LDA predicts that hexagonal Al$_{3}$Ti$_{10}$Sb$_{3}$ (space group No. 189) has a density of states within about 0.4 eV of the Fermi energy of 0.932 states/eV per atom.

r2SCAN+SOC gives the point defect $\mathrm{Ge_{Ga}}$ in hexagonal SnGaTi$_{4}$ (space group No. 187) (1 in 6) a density of states within about 0.4 eV of the Fermi energy of 0.848 states/eV per atom.

HSE06 gives the neutral point defect $\mathrm{v_{Mg}}$ (next to 4 Mg and 12 Zn) in trigonal Zn$_{8}$AgMg$_{3}$ (space group No. 156) (36-atom cell) a density of states within about 0.4 eV of the Fermi energy of 0.205 states/eV per atom.

HSE12 gives Ti3GaO (space group Cmcm) a density of states within about 0.4 eV of the Fermi energy of 0.422 states/eV per atom.

GGA-PBEsol predicts that the neutral point defect $\mathrm{N_{i}}$ in cubic PtYbSb (space group No. 216) (24-atom cell) has a density of states within about 0.4 eV of the Fermi energy of 4.738 states/eV per atom.

BEEF-vdW gives the point defect $\mathrm{Ag_{Pt}}$ in tetragonal Ni$_{9}$Pt$_{2}$Fe (space group No. 123) (1 in 8) a density of states within about 0.4 eV of the Fermi energy of 1.205 states/eV per atom, a spin polarization near E$_{F}$ of -57.01 %, a total spin magnetic moment of the cell of 36.78 Bohr magnetons and a largest local spin magnetic moment μ$_{spin}$ of 2.889 Bohr magnetons.

LDA predicts that monoclinic Sc$_{3}$Y$_{3}$P$_{2}$As$_{3}$Sb (space group No. 8) has a density of states within about 0.4 eV of the Fermi energy of 0.157 states/eV per atom.

r²SCAN gives Mo3VS6Se2 (space group Cm) a density of states within about 0.4 eV of the Fermi energy of 0.316 states/eV per atom.

LDA gives the neutral point defect $\mathrm{N_{i}}$ in tetragonal Al$_{3}$Ni$_{2}$V (space group No. 123) (24-atom cell) a density of states within about 0.4 eV of the Fermi energy of 0.506 states/eV per atom.

WC gives the point defect $\mathrm{In_{Mg}}$ in antiperovskite Co$_{3}$MgC (25% In) a density of states within about 0.4 eV of the Fermi energy of 0.914 states/eV per atom, a spin polarization near E$_{F}$ of -19.40 %, a total spin magnetic moment of the cell of 3.281 Bohr magnetons and a largest local spin magnetic moment μ$_{spin}$ of 0.310 Bohr magnetons.

sX-LDA gives the neutral point defect $\mathrm{Ca_{Al}}$ in rhombohedral Al$_{3}$PtCa$_{2}$ (space group No. 166) (24-atom cell) a density of states within about 0.4 eV of the Fermi energy of 0.414 states/eV per atom.

vdW-DF-C09 predicts that the point defect $\mathrm{Bi_{Se}}$ (site 4 of 5) in triclinic V$_{2}$Hf$_{3}$Se$_{10}$ (space group No. 2) (1 in 20) has a density of states within about 0.4 eV of the Fermi energy of 0.462 states/eV per atom, a spin polarization near E$_{F}$ of 62.17 %, a total spin magnetic moment of the cell of 5.941 Bohr magnetons and a largest local spin magnetic moment μ$_{spin}$ of 1.625 Bohr magnetons.